First-principles data

crystal & system & functional & remark & result \\
\hline
gaseous TiCl3Br & name: bromotrichlorotitanium & binary-encounter-Bethe (BEB) theory on Hartree-Fock orbitals with an ωB97M-V threshold & not checked against measurements; Hartree-Fock's electronic state may differ from DFT's & Maxwellian electron-impact ionization rate coefficient at T$_{e}$ = 2 eV 2.4e-16 m³/s; Maxwellian electron-impact ionization rate coefficient at T$_{e}$ = 3 eV 2.4e-15 m³/s; Maxwellian electron-impact ionization rate coefficient at T$_{e}$ = 5 eV 1.9e-14 m³/s; Maxwellian electron-impact ionization rate coefficient at T$_{e}$ = 10 eV 1e-13 m³/s \\
gaseous RuCl3(NH2) & name: amidotrichlororuthenium & CCSD(T)//ωB97X-D3(BJ) & not checked against measurements; a ground state's spin is unsure & EA_ad 3.40 eV; vertical detachment energy of the anion 4.05 eV \\